Simulation summary

## NaLuTi2O6 in Amm2
PBE results
remark: doubtful
effective mass of electrons: 1.95 m₀

## Zr3P2S3 in P-62m, -1% uniaxial strain along [0001]
PET-OMAD-S (machine-learned potential) results
E(ε) − E(0): 0.821 meV per atom
tension-positive uniaxial stress: -1.352 GPa